DFT results

compound & symmetry & system & method & remark & result & measured \\
\hline
ordered In₀.₂Al₀.₈As₀.₈Sb₀.₂ & I4̄m2, No. 119 & at the lattice parameters of GaAl₄As₄Sb & DFT-PBEsol & without LO-TO splitting & highest phonon wavenumber at q = 0 (without LO–TO splitting) 379 cm-1 & - \\
CrRh₂ & Immm, No. 71 & - & DFT-PBEsol & not the ground state; doubtful & shear sound speed (polycrystalline) 3.527 km/s; Debye characteristic temperature from elastic data 500.9 K & - \\
BaO₈Si₂Sr₂Zn & P3̄m1, No. 164 & - & DFT-HSE06 & without LO-TO splitting & highest phonon wavenumber at q = 0 (without LO–TO splitting) 1022 cm-1 & - \\
O₈Pb₆Si & F4̄3m, No. 216 & - & DFT (LDA) & - & polycrystalline Poisson's ratio ν (Hill average) 0.277; longitudinal wave speed cL in a polycrystal 3.023 km/s; shear sound speed (polycrystalline) 1.678 km/s; Debye characteristic temperature from elastic data 208.9 K & - \\
rhombohedral KNbO3 & R3m & -1% biaxial strain in the (0001) plane & DFT-PBEsol & - & static dielectric constant ε0 49.0 & unstrained KNbO3 (perovskite, Amm2): static permittivity 700 (298 K) \\
AuAg & Fd-3m & - & rSCAN & doubtful & DOS near EF (about ±0.2 eV) 0.284 states/eV per atom & - \\
ordered Mg₀.₇₅Cd₀.₂₅O & Cmmm, No. 65 & - & DFT-PBEsol & - & K0 153 GPa & - \\
Br₃Cl₃CsGeSc & P1, No. 1 & - & DFT-HSE06 & - & calculated band gap Eg 4.11 eV & - \\
AlInS₃SeZn & P1, No. 1 & - & DFT-PBEsol & - & static dielectric constant ε0 9.4 & - \\
InGa2N2As & P3m1 & +3.6% biaxial strain in the (10-10) plane & DFT-HSE06 & - & mean atomic volume 16.9 A^3/atom & - \\
AlHfIrRu & F4̄3m, No. 216 & uniaxial [111] strain of +2% & SCAN & - & calculated smallest direct gap 0.217 eV & - \\
Br₅Cs₂MoO & I4mm, No. 107 & - & DD-PBE0 & - & net magnetic moment μ 0.11 μB/atom & - \\